DFT results

* V2Se5 (Pmmn): rVV10 (remark: doubtful: the gap is so narrow that the bands may be crossed or inverted) computed minimum direct band gap 0.306 eV